Sr2Al2O5 (No. 46) / TPSSh / theoretical band gap 4.1 eV
CuZnBi, point defect Sn(Bi) in a sheet, 1 in every 8 substituted / r²SCAN / lattice constant a 3.245 Å / lattice constant b 3.818 Å / height between the outermost atoms 6.488 Å / mean distance from the doped site to its 6 nearest neighbours 2.965 Å / change in area per atom -1.484 %
(11-20)-oriented SrMg2Pt surface (No. 160), 6.9-Å-thick slab / r²SCAN / surface energy 0.7 J/m²
Fe5O8, (110) surface slab, about 10 Å thick, with selenium in place of the outermost oxygen / GGA-PBEsol / mean distance to the nearest neighbour 1.910 Å / height between the outermost atoms 10.09 Å / distance from a replaced site to the nearest atom of the rest of the film 2.309 Å
Mg14YSc (No. 123), point defect H(i) (q = 0), 64-atom cell, chemical potentials of the pure elements / LDA (remark: doubtful: it includes the strain energy of another functional's geometry) / defect formation energy -0.2 eV
Ga4Se3S (No. 187) / LDA (remark: doubtful: it includes the strain energy of another functional's geometry) / energy of formation -0.6 eV per atom
(10-10)-oriented PtNi3 surface (No. 166), 5.3-Å-thick slab / LDA / net moment 0.6 μB per atom
3R-tantalum(IV) selenide (No. 160) / vdW-DF2 / density of states within about 0.4 eV of the Fermi level 0.694 states/eV per atom
(10-10)-oriented MgScPd4Ga2 surface (No. 166), 5.1-Å-thick slab / GGA-PBEsol / density of states within about 0.2 eV of the Fermi level 0.476 states/eV per atom
PtAg2Cu4 (R3m) / HISS / theoretical band gap 0.0 eV
Co3Si7 (No. 229) / B3LYP+SOC (remark: doubtful: differences from other cells or methods may come from unequal k-meshes, smearings or other settings) / theoretical widest gap near the Fermi level 0.919 eV / theoretical gap between filled and empty levels 0.919 eV
TaPt8 (I4/mmm), (001) surface, 3.9 Å film / LDA / density of states within about 0.2 eV of the Fermi level 1.020 states/eV per atom
Mg2Cd4S5Se (No. 8) / RS-DDH / theoretical widest gap near the Fermi level 3.138 eV / theoretical gap between filled and empty levels 3.138 eV
Sn2GeTe4 (No. 12) / optPBE-vdW / theoretical band gap 0.0 eV
TaFeTe2 (P3m1), sheet, 2 layers / r2SCAN+D3(BJ) / density of states within about 0.2 eV of the Fermi level 0.209 states/eV per atom / spin polarisation near the Fermi level -91.90 % / largest spin moment on one atom 1.477 μB
FrTl2F7 (No. 65) / DD-r2SCANH / theoretical widest gap near the Fermi level 5.845 eV / theoretical gap between filled and empty levels 5.845 eV